Simulation summary

compound & case & method & remark & result \\
\hline
gaseous WHF2 & name: difluorohydridotungsten & binary-encounter-Bethe (BEB) theory on Hartree-Fock orbitals with an ωB97M-V threshold & not checked against measurements; Hartree-Fock's electronic state may differ from DFT's; a ground state's spin is unsure & maximum total EI cross section 6.82 Å²; electron impact energy at maximum σ_ion 93 eV \\
gaseous Ru(allyl)Cl(CO) & name: (allyl)(carbonyl)chlororuthenium & binary-encounter-Bethe (BEB) theory on Hartree-Fock orbitals with an ωB97M-V threshold & not checked against measurements; Hartree-Fock's electronic state may differ from DFT's & maximum total EI cross section 17.5 Å²; electron impact energy at maximum σ_ion 79 eV \\
gaseous TiCl3(NH2) & name: amidotrichlorotitanium & binary-encounter-Bethe (BEB) theory on Hartree-Fock orbitals with an ωB97M-V threshold & not checked against measurements; Hartree-Fock's electronic state may differ from DFT's & maximum total EI cross section 14.3 Å²; electron impact energy at maximum σ_ion 74 eV \\
gaseous SiClBr2 & name: dibromochlorosilyl radical & binary-encounter-Bethe (BEB) theory on Hartree-Fock orbitals with an ωB97M-V threshold & not checked against measurements & maximum total EI cross section 13.5 Å²; electron impact energy at maximum σ_ion 64 eV \\
gaseous Zn(dmae)2 & name: bis(2-dimethylaminoethoxo)zinc & binary-encounter-Bethe (BEB) theory on Hartree-Fock orbitals with an ωB97M-V threshold & not checked against measurements & maximum total EI cross section 29.7 Å²; electron impact energy at maximum σ_ion 84 eV \\
gaseous SnCl4(PMe3) & name: tetrachloro(trimethylphosphine)tin & binary-encounter-Bethe (BEB) theory on Hartree-Fock orbitals with an ωB97M-V threshold & not checked against measurements & maximum total EI cross section 26.8 Å²; electron impact energy at maximum σ_ion 70 eV \\
gaseous Ti(C5Me5)(OMe)2 & name: dimethoxo(pentamethylcyclopentadienyl)titanium & binary-encounter-Bethe (BEB) theory on Hartree-Fock orbitals with an ωB97M-V threshold & not checked against measurements; Hartree-Fock's electronic state may differ from DFT's & maximum total EI cross section 36.0 Å²; electron impact energy at maximum σ_ion 77 eV \\
gaseous Si(tBu)F3 & name: (tert-butyl)trifluorosilane & binary-encounter-Bethe (BEB) theory on Hartree-Fock orbitals with an ωB97M-V threshold & not checked against measurements & maximum total EI cross section 14.6 Å²; electron impact energy at maximum σ_ion 90 eV \\
gaseous YHEt2 & name: diethylhydridoyttrium & binary-encounter-Bethe (BEB) theory on Hartree-Fock orbitals with an ωB97M-V threshold & not checked against measurements; Hartree-Fock's electronic state may differ from DFT's & maximum total EI cross section 17.1 Å²; electron impact energy at maximum σ_ion 68 eV \\
gaseous EtNH2 & name: ethylamine & binary-encounter-Bethe (BEB) theory on Hartree-Fock orbitals with an ωB97M-V threshold & - & maximum total EI cross section 8.16 Å² \\
gaseous CH2FBr & name: bromofluoromethane & binary-encounter-Bethe (BEB) theory on Hartree-Fock orbitals with an ωB97M-V threshold & not checked against measurements & maximum total EI cross section 7.08 Å²; electron impact energy at maximum σ_ion 78 eV \\
gaseous SiF4 & name: silicon tetrafluoride & binary-encounter-Bethe (BEB) theory on Hartree-Fock orbitals with an ωB97M-V threshold & its ionization threshold is unsure & maximum total EI cross section 5.86 Å² \\